DFT results

At the r2SCAN + SOC level, holes in Pd3TlH (Pm-3m) (remark: The undoped crystal's own electrons and holes change the coefficient by 10 μV/K or more up to 10²¹ per cm³ at 300 K, up to 10²¹ at 600 K and up to 10²¹ at 900 K, and the second set's often at heavier doping and lower temperature too. Those values hang on the overlap, and on giving electrons and holes the same relaxation time. r2SCAN can close a real gap. HSE06 gives these bands no gap) shows a maximum PF/τ at 300 K of 1.2 ×10¹⁰ W/(m K² s), a maximum PF/τ at 600 K of 4.5 ×10¹⁰ W/(m K² s) and a maximum PF/τ at 900 K of 8.7 ×10¹⁰ W/(m K² s).
According to HSE06 + SOC, electrons in YAgTe2 (P-421m) has a maximum PF/τ at 300 K with a Seebeck coefficient of at least 100 μV/K in magnitude of 9.2 ×10¹⁰ W/(m K² s) and a maximum PF/τ at 600 K with a Seebeck coefficient of at least 100 μV/K in magnitude of 40 ×10¹⁰ W/(m K² s).
At the r2SCAN + SOC level, n-type conduction in SrGa2Sb2O7 (R32) shows a maximum PF/τ at 300 K of 15 ×10¹⁰ W/(m K² s), a maximum PF/τ at 600 K of 28 ×10¹⁰ W/(m K² s) and a maximum PF/τ at 900 K of 38 ×10¹⁰ W/(m K² s).
According to r2SCAN + SOC, mobile holes (h⁺) in Sr2GaGeP (P21/m) (remark: The undoped crystal's own electrons and holes change the coefficient by 10 μV/K or more up to 10¹⁸ per cm³ at 300 K, up to 10¹⁹ at 600 K and up to 10²⁰ at 900 K, and the second set's often at heavier doping and lower temperature too. Those values hang on the gap, and on giving electrons and holes the same relaxation time. r2SCAN usually makes a gap too narrow. HSE06 gives these bands a gap of 0.39 eV) has a maximum PF/τ at 300 K of 4.8 ×10¹⁰ W/(m K² s), a maximum PF/τ at 600 K of 12 ×10¹⁰ W/(m K² s) and a maximum PF/τ at 900 K of 17 ×10¹⁰ W/(m K² s).
According to r2SCAN + SOC, mobile holes (h⁺) in MgTiSiO5 (Cc) (remark: The holes are so heavy that they may hop rather than move in bands, which the calculation assumes) has a maximum PF/τ at 300 K of 17 ×10¹⁰ W/(m K² s), a maximum PF/τ at 600 K of 22 ×10¹⁰ W/(m K² s) and a maximum PF/τ at 900 K of 22 ×10¹⁰ W/(m K² s).
According to r2SCAN + SOC, mobile holes (h⁺) in Ba7In2Se6F8 (C2/m) has a maximum PF/τ at 300 K of 4.2 ×10¹⁰ W/(m K² s), a maximum PF/τ at 600 K of 6.5 ×10¹⁰ W/(m K² s) and a maximum PF/τ at 900 K of 9.2 ×10¹⁰ W/(m K² s).
At the r2SCAN + SOC level, holes in BaZn(BO3)F (P-6) shows a maximum PF/τ at 300 K of 19 ×10¹⁰ W/(m K² s), a maximum PF/τ at 600 K of 34 ×10¹⁰ W/(m K² s) and a maximum PF/τ at 900 K of 36 ×10¹⁰ W/(m K² s).
At the HSE06 + SOC level, n-type conduction in CuZn3InS5 (copper zinc indium sulfide) (P1) shows a maximum PF/τ at 300 K of 1.8 ×10¹⁰ W/(m K² s), a maximum PF/τ at 600 K of 4.9 ×10¹⁰ W/(m K² s) and a maximum PF/τ at 900 K of 8.4 ×10¹⁰ W/(m K² s).